Computed values

compound  symmetry  system  functional  calculated bandgap of the PV cell absorber [eV]
CdZn4Te5  R3m  light: 520, lifetime: 1, gap: HSE06, bands: semilocal  HSE06, with r2SCAN's spin-orbit correction  1.75